| Compound | Symmetry | Case | Method | Remark | Result |
|---|---|---|---|---|---|
| Cu$_2$ZnZrSe$_4$ | I$\bar{4}$2m, #121 | - | SG4 | - | photon energy at which the absorption coefficient reaches 10 μm⁻¹ 1.750 eV; R at 589 nm 43.41 %; 589 nm refractive index 4.286; absorption index k at 589 nm 1.534; 193 nm refractive index 1.990; absorption index k at 193 nm 1.652 |
| Mn$_2$Fe$_2$Co | Fmmm, #69 | (010) facet, film thickness 3.9 Å | MEAM (force field) | - | surface energy γ 2.0 J m⁻² |
| YRhZn4 | F-43m | Sc substituting for Y, 1 in 4 | DD-RSH-CAM | - | calculated HOMO-LUMO gap 0.129 eV |
| WSi2C3 | - | (010) film, about 14 Å thick (on the ordered crystal's own axes), with Sn for the outermost C | HSE06 | - | vacuum work function 4.0 eV |
| Mg$_4$NiZn | Fmmm, #69 | tin on the zinc site, sublattice concentration 1/4 | PBEsol | - | DOS within ~0.4 eV of E$_F$ 0.398 states/eV per atom |
| CsK3Sc4Te8 | Imm2 | - | BLYP | - | harmonic average of the effective mass of holes over crystal directions 0.357 m0 |
| LaAu2ZnAl | I-4m2 | (100) surface, 4.2 Å film | PBEsol | - | DOS within ~0.2 eV of E$_F$ 1.184 states/eV per atom |
| Ru$_2$RhPt | P4mm, #99 | (110) facet, film thickness 3.8 Å | BEEF-vdW | - | DOS within ~0.2 eV of E$_F$ 1.761 states/eV per atom |
| Rb$_2$CuAuI$_4$Br$_2$ | Fmmm, #69 | - | TPSS | doubtful: it includes the strain energy of another functional's geometry | formation energy per atom -0.8 eV atom⁻¹ |
| low-pressure Mg$_3$BN$_3$ | - | manganese on the boron site, sublattice concentration 1/6 | r2SCAN+rVV10 | - | total spin magnetic moment of the cell 4 μ_B; largest on-site spin moment 3.136 μ_B |
| Mg$_2$ZnN$_2$ | I4/mmm, #139 | - | LAK | - | calculated E$_g$ 1.0 eV |
| Sc$_3$GaCN | P$\bar{3}$m1, #164 | - | HSE06 | - | DOS within ~0.4 eV of E$_F$ 0.406 states/eV per atom |